Formula  Space group  Method  Absorption of a small sphere in water (400 to 700 nm) [μm²/μm³]  Absorption of a small sphere in water (700 to 1350 nm) [μm²/μm³]
PuRh2  Fd-3m  r2SCAN  12  3.2
cubic Ni4N  -  r2SCAN  20  7.3
Co-Pt compound CoPt2  Cmcm  r2SCAN  12  3.0